Computed values

r2SCAN+rVV10 run on Mg2Rh2Al(100) (P4/mbm, #127), 9.4 Å film finished: near-Fermi-level density of states (DOS, window half-width ≈ 0.2 eV) = 0.418 states/eV per atom
HSE run on Cs2Ti2TeSe3 (P1) finished: crystallographic density D_x = 3.915 g/cm^3, mean nearest-neighbour distance = 2.816 angstrom, lattice parameter a = 6.170 angstrom, b-axis lattice constant = 7.795 angstrom, c lattice constant = 7.804 angstrom, average distance between Te and its 2 nearest neighbours = 2.670 angstrom
LDA run on Fe5Ir(100) (Cmmm, #65), 6.1 Å film finished: total magnetic moment per atom = 2.18 μB/atom
GGA-PBEsol run on ordered Mg0.5Cd0.5S(010) (Cm, #8), 6.1 Å film finished: electron affinity χ = 3.66 eV
HSE run on Zr3Rh2PdAl2In (Amm2) finished: near-Fermi-level density of states (DOS, window half-width ≈ 0.4 eV) = 0.363 states/eV per atom, max. Γ phonon freq. (computed cell) = 333.9 cm⁻¹
SevenNet-0+D3(BJ) (machine-learned potential) run on β-GaSe (P63/mmc, #194), gallium-site palladium (Pd_{Ga}), 1 in 16 (remark: doubtful) finished: substitution energy = 0.95 eV
HISS run on NpPd2Ge2 (I4/mmm), (100) surface, 8.2 Å film finished: spin polarisation near the Fermi level = 18.52 %
r²SCAN run on Ca2RhAgN (P4/mmm) finished: near-Fermi-level density of states (DOS, window half-width ≈ 0.4 eV) = 0.358 states/eV per atom
r²SCAN run on WMoPt2 (Pm) finished: near-Fermi-level density of states (DOS, window half-width ≈ 0.4 eV) = 0.736 states/eV per atom
r2SCAN+SOC run on CaRuCuSi2(100) (I-4m2, #119), 9.9 Å film finished: surface energy γ = 1.54 J m-2
GGA-PBEsol run on Nb3SiC (Cmcm, #63), carbon-site nitrogen (N_{C}), 1 in 6 finished: near-Fermi-level density of states (DOS, window half-width ≈ 0.4 eV) = 0.446 states/eV per atom
MACE-MPA-0 (machine-learned potential) run on MgLa2GeO6 (R-3), Re substituting for Ge, 1 in 4 finished: substitution energy = 1.85 eV
r²SCAN run on LaCu2SnSb(110) (P4/nmm, #129), 6.6 Å film (remark: doubtful: the cells may differ in a second way, such as a distortion that only some of them made, so their differences needn't come from the stated change) finished: workfunction = 4.11 eV
HISS run on TiPt5 (Cmmm) finished: near-Fermi-level density of states (DOS, window half-width ≈ 0.2 eV) = 0.567 states/eV per atom
r²SCAN run on Ti2TaC2N (P-3m1, #164) finished: lattice parameter a = 3.081 angstrom, c lattice constant = 7.525 angstrom
MACE-MPA-0 (machine-learned potential) run on Ca3TaO6 (R-3, #148), neutral calcium-on-tantalum antisite (Ca_{Ta}) (site 2 of 2), 40-atom cell, from the pure elements finished: E_f = 9.19 eV
r²SCAN run on Ru4Al7Sb (P1, #1), middle pair finished: theoretical electronic gap between occupied and empty levels = 0.000 eV
GGA-PBEsol run on TiAlN(100) (I-4m2, #119), 8.3 Å film finished: near-Fermi-level density of states (DOS, window half-width ≈ 0.2 eV) = 0.636 states/eV per atom
r²SCAN run on rock-salt PbTe finished: lattice parameter a = 6.536 angstrom; vs measured: a = 6.46 Å (cubic, 298 K)
r²SCAN run on Y2Pt2Sn (P4/mbm, #127) finished: near-Fermi-level density of states (DOS, window half-width ≈ 0.4 eV) = 0.484 states/eV per atom
BEEF-vdW run on FePtNi2(100) (I4/mmm, #139), 5.5 Å film finished: near-Fermi-level density of states (DOS, window half-width ≈ 0.2 eV) = 1.109 states/eV per atom, spin polarisation near the Fermi level = -67.16 %, highest spin moment of any atom = 3.094 μ_B
r2SCAN+SOC run on MgSc2Ni (P4/mmm, #123), magnesium-site lead (Pb_{Mg}), 1 in 8 (remark: doubtful: it includes the strain energy of another functional's geometry) finished: substitution energy = -1.26 eV
r2SCAN+rVV10 run on LaFeCN(100) (P4/nmm, #129), 7.2 Å film finished: theoretical E_gap = 0.00 eV
HSE run on Zr2PdAl3 (P63/mmc) finished: theoretical E_gap = 0.00 eV
r2SCAN-L run on SrMoF6 (P312, #149) finished: highest spin moment of any atom = 1.706 μ_B
r²SCAN run on Pd6Sn2Si, slab cut parallel to the (10-10) plane, about 12 Å thick (on the ordered crystal's own axes), with Ag for the outermost Pd finished: theoretical E_gap = 0.00 eV
SevenNet-0 (machine-learned potential) run on Ba2Mg5Ag5 (Pmmm) finished: Hill shear modulus = 17.54 GPa, isotropic Young's modulus in the Voigt–Reuss–Hill (VRH) scheme = 46.11 GPa, max. Γ phonon freq. (computed cell) = 229.1 cm⁻¹, isotropic Poisson ratio (VRH) = 0.314, isotropic aggregate V_P = 3.543 km s⁻¹, speed of sound (shear waves, polycrystal) = 1.845 km s⁻¹
r²SCAN run on In3Al2PSb4 (R3m), (11-20) surface, 4.4 Å film finished: ionization energy = 5.30 eV
SCAN+rVV10 run on HfTiAs (I4/mmm) finished: volume per atom = 16.9 Å³ per atom
r2SCAN+rVV10 run on ScRhCu4 (F-43m, #216) finished: near-Fermi-level density of states (DOS, window half-width ≈ 0.4 eV) = 0.598 states/eV per atom
r²SCAN run on Ba2Au5Ag5 (Pmmm, #47), neutral silver vacancy (V_{Ag}) (next to 3 Ag and 5 Au), 24-atom cell finished: average nearest-neighbor outward relaxation at the defect site = -0.002 angstrom, maximum atomic displacement in the host lattice = 0.057 angstrom
AM05 run on RhCu4Al5, slab cut parallel to the (110) plane, about 9 Å thick ({310} on the underlying cubic axes) finished: workfunction = 4.03 eV